Simulation summary

r2SCAN+rVV10 gives the band of the scissor of NH2 bonded to Hf and Si (one mode per cell) at the reacting site after the step N-H* + Hf(NEtMe)4 → N-Hf(NEtMe)3* + HNEtMe on NH$_{2}$-terminated α-cristobalite SiO$_{2}$(101) (4.9 NH$_{2}$/nm²) (1.6 nm² per periodic cell) (remark: not checked against measurements; one of several forms of this termination; the product may have lower forms) an infrared intensity I$_{⊥}$ (per cell, field perpendicular to the surface plane) of 12 km/mol.
r2SCAN+rVV10 predicts that the band of the Ge-H stretch of GeH bonded to three Ge (mixed with the Si-H stretch of SiH bonded to Ge; one mode per cell) at the reacting site after the step SiH3* → SiH* + H2(g) (at two bonded surface atoms (Ge-SiH3 and Ge-H)) on otherwise H-terminated Ge(110) (1.4 nm² per periodic cell) (remark: not checked against measurements; this method's intensities are noisy on Si and Ge, and weak ones by twofold or more; the product may have lower forms) has an infrared intensity I$_{⊥}$ (per cell, field perpendicular to the surface plane) of 11 km/mol.
r2SCAN+rVV10 gives the band of the bend of SiH bonded to three N (mixed with the antisymmetric Si-N stretch of NH bonded to two Si; the higher in wavenumber of 2 such; 3 modes per cell) on β-Si3N4(0001) with 6.0 Si-H and 6.0 NH per nm² (1.5 nm² per periodic cell) (remark: not checked against measurements; less sure, as it couples to atoms that were held) an infrared intensity I$_{⊥}$ (per cell, field perpendicular to the surface plane) of 40 km/mol.
DFT (PBEsol) gives the band of the Si-H stretch of SiH bonded to three Si (3 modes per cell) at the reacting site after the step SiHCl3(g) → SiHCl2* + Cl* (at two bonded surface atoms (bare Si and bare Si)) on otherwise H-covered Si(110) (1.3 nm² cell) (remark: not checked against measurements; the product may have lower forms) an infrared intensity I$_{⊥}$ (per cell, field perpendicular to the surface plane) of 9.9 km/mol.
DFT (PBEsol) predicts that the band of the bend of OH bonded to Hf (one mode per cell) at the reacting site before the step (O)2HfCl2* + H2O → (O)2HfCl(OH)* + HCl (earlier: HfCl4 binds at O-H and loses Cl as HCl, then the grafted group loses Cl as HCl to another O-H) on hydroxylated m-HfO$_{2}$(-111) with 2.3 terminal and 2.3 bridging OH groups per nm² (1.3 nm² per periodic cell) (remark: not checked against measurements) has an infrared intensity I$_{⊥}$ (per cell, field perpendicular to the surface plane) of 6.0 km/mol.
DFT (PBEsol) gives the band of the C-H stretch of CH bonded to two C and Hf (the higher in wavenumber of 2 such; 4 modes per cell) at the reacting site after the step O-H* + Hf(MeCp)2Me(OMe) → O-Hf(MeCp)2(OMe)* + CH4 on hydroxylated α-Al$_{2}$O$_{3}$(0001) slab bearing 15.3 bridging OH per square nanometer of surface (1.4 nm² per periodic cell) (remark: not checked against measurements; the product may have lower forms) an infrared intensity I$_{⊥}$ (per cell, field perpendicular to the surface plane) of 3.1 km/mol.
r2SCAN+rVV10 predicts that the band of the in-plane vibration of H bonded to three Ru (the higher in wavenumber of 2 such; one mode per cell) at the reacting site before the step Me* + H* → CH4 (earlier: CH4 dissociates at a bond to H) on clean Ru(0001) (1.0 nm² per periodic cell) (remark: not checked against measurements) has an infrared intensity I$_{⊥}$ (per cell, field perpendicular to the surface plane) of 0.1 km/mol.
r2SCAN+rVV10 predicts that the band of the wag of CH2 bonded to C and S (mixed with the rock of CH3 bonded to C; one mode per cell) at the reacting site after the step EtSH → SEt* + H* (EtSH dissociates at a bond to H) on bare Co(0001) (0.8 nm² cell) (remark: not checked against measurements; the product may have lower forms) has an infrared intensity I$_{⊥}$ (per cell, field perpendicular to the surface plane) of 9.0 km/mol.